First-principles data

According to HSE03, a zirconium atom occupying a hafnium lattice site in monoclinic Hf2Ta3Nb3C8 in C2/m, #12 (1 in 4) has a density of states within about 0.4 eV of the Fermi level of 0.274 states/eV per atom.

At the PBEsol level, a mercury atom occupying a zinc lattice site (next to 4 Hf, 4 Y and 3 Zn) in rhombohedral Y2Hf3Zn2 in R3m, #160 (1 in 8) shows a density of states within about 0.4 eV of the Fermi level of 0.717 states/eV per atom.

At the PBEsol level, Ir substituting for Si in YSi2 in P6/mmm (6.25% Ir) shows a density of states within about 0.4 eV of the Fermi level of 0.407 states/eV per atom.

According to r2SCAN, a neutral zirconium vacancy defect (site 2 of 3) in monoclinic Zr8CO3 in C2/m, #12 (36-atom cell) has a density of states within about 0.4 eV of the Fermi level of 0.589 states/eV per atom.

At the HSE06 level, Nb2PtSi2 in C2/m shows a density of states within about 0.4 eV of the Fermi level of 0.259 states/eV per atom.

According to AM05, neutral gallium on the palladium site in tetragonal CaPtPdGa2 in P4/nmm, #129 (30-atom cell) has a density of states within about 0.4 eV of the Fermi level of 0.476 states/eV per atom.

At the LDA level, an antimony atom occupying a tin lattice site (site 1 of 4) in trigonal Au3CuSn4 in P-3m1, #164 (1 in 24) shows a density of states within about 0.4 eV of the Fermi level of 0.363 states/eV per atom.

According to LAK, neutral rhodium on the hafnium site in rhombohedral Hf2V3Rh in R-3m, #166 (24-atom cell) has a density of states within about 0.4 eV of the Fermi level of 0.928 states/eV per atom.